Simulation summary

- ZnInGaO4 in R3m, Y on In's site, in the growth that favours it most, with chemical potentials relative to the elements of -8.16 eV for Y and -2.98 eV for In: r2SCAN with HSE06 band edges (remark: not checked against measurements) energy of formation for net charge 0 with the electron chemical potential at the VBM 0.51 eV, formation energy with the Fermi level at midgap 0.51 eV
- surface reaction ZnCl2_ads → ZnCl_ads + Cl_ads on Rh(111) with 11.9 × 10¹⁴ cm⁻² of preadsorbed Zn, surface cell area 1.01 nm²: rev-vdW-DF2 (remark: the surface itself rearranges) stretched Zn-Cl bond length in the TS geometry (bond breaking) 2.71 Å, absolute value of the transition-state imaginary frequency, frozen slab 21 cm⁻¹, transition-state net Bader charge of the adsorbate -0.54 e, zero-point energy contribution to the forward activation barrier 0.00 eV